Calculated properties

Compound & Space group & Case & Functional & Remark & Result \\
\hline
YTi2N3 & I4/mmm & - & PBEsol+DMFT & - & largest local d moment surviving at long times in the paramagnet 0.114 μ_B; largest instantaneous d-shell magnetic moment 1.417 μ_B; mass enhancement factor 1.210 \\
Ta2NbAu & P4/mmm & - & PBEsol+DMFT & - & largest local d moment surviving at long times in the paramagnet 0.090 μ_B; largest instantaneous d-shell magnetic moment 1.694 μ_B; mass enhancement factor 1.017 \\
Co2FeSn3 & Cmmm & - & PBEsol+DMFT & not the ground state & largest local d moment surviving at long times in the paramagnet 1.241 μ_B; largest instantaneous d-shell magnetic moment 1.990 μ_B; mass enhancement factor 2.245 \\
TiAg2In & P2/m & - & PBEsol+DMFT & - & largest local d moment surviving at long times in the paramagnet 0.459 μ_B; largest instantaneous d-shell magnetic moment 1.753 μ_B; mass enhancement factor 1.353 \\
In4Ni4BiSb3 & P-43m & - & PBEsol+DMFT & - & largest local d moment surviving at long times in the paramagnet 0.047 μ_B; largest instantaneous d-shell magnetic moment 0.938 μ_B; mass enhancement factor 1.172 \\
TaW2Mo & Immm & - & PBEsol+DMFT & - & largest local d moment surviving at long times in the paramagnet 0.053 μ_B; largest instantaneous d-shell magnetic moment 1.709 μ_B; mass enhancement factor 1.019 \\
NiCoS2 & P-4m2 & +1% uniaxial strain along [100] & PBEsol+DMFT & - & largest local d moment surviving at long times in the paramagnet 0.517 μ_B; largest instantaneous d-shell magnetic moment 1.616 μ_B; mass enhancement factor 1.530 \\
WMnFeAl & F-43m & (001) biaxial strain, ε = -1% & PBEsol+DMFT & - & largest local d moment surviving at long times in the paramagnet 0.084 μ_B; largest instantaneous d-shell magnetic moment 1.766 μ_B; mass enhancement factor 1.233 \\
SrRu2GeP & I4mm & - & PBEsol+DMFT & - & largest local d moment surviving at long times in the paramagnet 0.072 μ_B; largest instantaneous d-shell magnetic moment 1.427 μ_B; mass enhancement factor 1.107 \\
TiSi5C6 & P3m1 & - & PBEsol+DMFT & - & largest local d moment surviving at long times in the paramagnet 0.000 μ_B; largest instantaneous d-shell magnetic moment 1.467 μ_B \\
La2Ni2Sn & Immm & - & PBEsol+DMFT & - & largest local d moment surviving at long times in the paramagnet 0.061 μ_B; largest instantaneous d-shell magnetic moment 1.001 μ_B; mass enhancement factor 1.185 \\
Ag2CdVTe4 & I-42m & - & PBEsol+DMFT & - & largest local d moment surviving at long times in the paramagnet 1.456 μ_B; largest instantaneous d-shell magnetic moment 2.253 μ_B; mass enhancement factor 2.476 \\
Ti3Zn2Cd & Cmmm & in the unit cell of Ti3Zn2Ga & PBEsol+DMFT & - & largest local d moment surviving at long times in the paramagnet 0.485 μ_B; largest instantaneous d-shell magnetic moment 1.787 μ_B; mass enhancement factor 1.521 \\
Ba2CuO3 & Immm & -0.5% uniaxial strain along [001] & PBEsol+DMFT & - & largest local d moment surviving at long times in the paramagnet 0.052 μ_B; largest instantaneous d-shell magnetic moment 0.689 μ_B; mass enhancement factor 1.202 \\
MgTaRh2 & Fm-3m & - & PBEsol+DMFT & - & largest local d moment surviving at long times in the paramagnet 0.081 μ_B; largest instantaneous d-shell magnetic moment 1.172 μ_B; mass enhancement factor 1.082 \\
hcp Ru & P63/mmc & [0001] axis strained uniaxially by +1.5% & PBEsol+DMFT & - & largest local d moment surviving at long times in the paramagnet 0.076 μ_B; largest instantaneous d-shell magnetic moment 1.587 μ_B; mass enhancement factor 1.189 \\
CrAs2 & C2/m & [001] axis strained uniaxially by +1.5% & PBEsol+DMFT & - & largest local d moment surviving at long times in the paramagnet 0.384 μ_B; largest instantaneous d-shell magnetic moment 2.000 μ_B; mass enhancement factor 1.365 \\
Rh2CuAl & P4/mmm & - & PBEsol+DMFT & - & largest local d moment surviving at long times in the paramagnet 0.127 μ_B; largest instantaneous d-shell magnetic moment 1.154 μ_B; mass enhancement factor 1.170 \\
TiFeNiAl & F-43m & +4.5% biaxial strain in the (001) plane & PBEsol+DMFT & - & largest local d moment surviving at long times in the paramagnet 0.552 μ_B; largest instantaneous d-shell magnetic moment 1.770 μ_B; mass enhancement factor 1.681 \\
Zr6NiGa2 & P-62m & - & PBEsol+DMFT & - & largest local d moment surviving at long times in the paramagnet 0.023 μ_B; largest instantaneous d-shell magnetic moment 1.067 μ_B; mass enhancement factor 1.012 \\
PdSe2F & C2221 & - & PBEsol+DMFT & - & largest local d moment surviving at long times in the paramagnet 0.151 μ_B; largest instantaneous d-shell magnetic moment 1.003 μ_B; mass enhancement factor 1.184 \\
V2Al & I4/mmm & - & PBEsol+DMFT & - & largest local d moment surviving at long times in the paramagnet 0.279 μ_B; largest instantaneous d-shell magnetic moment 1.912 μ_B; mass enhancement factor 1.354 \\
MoRu & Pmma & in the unit cell of MoPt & PBEsol+DMFT & - & largest local d moment surviving at long times in the paramagnet 0.152 μ_B; largest instantaneous d-shell magnetic moment 1.788 μ_B; mass enhancement factor 1.167 \\
CuAl2-type Ta2Ni & I4/mcm & - & PBEsol+DMFT & - & largest local d moment surviving at long times in the paramagnet 0.046 μ_B; largest instantaneous d-shell magnetic moment 1.083 μ_B; mass enhancement factor 1.052 \\
TiSi2C3 & Pmm2 & in the unit cell of ZrSi2C3 & PBEsol+DMFT & - & largest local d moment surviving at long times in the paramagnet 0.000 μ_B; largest instantaneous d-shell magnetic moment 1.427 μ_B \\
FeSi-type CoSi & - & - & PBEsol+DMFT & - & largest local d moment surviving at long times in the paramagnet 0.085 μ_B; largest instantaneous d-shell magnetic moment 1.315 μ_B; mass enhancement factor 1.270 \\
Ti2SSeTe2 & P3m1 & (0001) biaxial strain, ε = -3.6% & PBEsol+DMFT & - & largest local d moment surviving at long times in the paramagnet 0.126 μ_B; largest instantaneous d-shell magnetic moment 1.543 μ_B; mass enhancement factor 1.151 \\
NbNiIrPt & Pmmm & - & PBEsol+DMFT & - & largest local d moment surviving at long times in the paramagnet 0.060 μ_B; largest instantaneous d-shell magnetic moment 1.704 μ_B; mass enhancement factor 1.186 \\
Ti2CO & R3m & - & PBEsol+DMFT & - & largest local d moment surviving at long times in the paramagnet 0.035 μ_B; largest instantaneous d-shell magnetic moment 1.514 μ_B; mass enhancement factor 1.153 \\
rock-salt NbC & - & - & PBEsol+DMFT & - & largest local d moment surviving at long times in the paramagnet 0.070 μ_B; largest instantaneous d-shell magnetic moment 1.654 μ_B; mass enhancement factor 1.054 \\
MoCu2 & Cmcm & in the unit cell of TiCu2 & PBEsol+DMFT & - & largest local d moment surviving at long times in the paramagnet 0.250 μ_B; largest instantaneous d-shell magnetic moment 1.810 μ_B; mass enhancement factor 1.155 \\
FePtNi & I4mm & (110) biaxial strain, ε = +0.8% & PBEsol+DMFT & - & largest local d moment surviving at long times in the paramagnet 2.595 μ_B; largest instantaneous d-shell magnetic moment 2.816 μ_B \\